Computed values

Formula, Case, Theory, Remark, Ground-state Bader charge of Zr [e], "Final-state partial charge on Zr from Bader analysis, including the charge of the core hole [e]"
monoclinic ZrO₂(001) hydroxylated to 7.5 bridged OH groups/nm², "surface Zr atom (bonded to 6 O, and to N of the adsorbate; 1.0 Å below the adsorbate-free surface's top heavy atom) beside the adsorbed product of the step O-H* + Hf(NMe2)4 → O-Hf(NMe2)3* + HNMe2, surface coverage 0.93 nm⁻²", r²SCAN on r²SCAN+rVV10 geometries, the product may have lower forms, 2.64, 2.66